At the GFN1-xTB (tight binding) level, InN (space group P42/mnm) shows a shear modulus (Hill average) of 23.59 GPa, a Young's modulus (Hill average) of 63.31 GPa, an elastic constant C11 of 87.85 GPa, an elastic constant C12 of 49.81 GPa, an elastic constant C13 of 51.85 GPa and an elastic constant C33 of 128.0 GPa.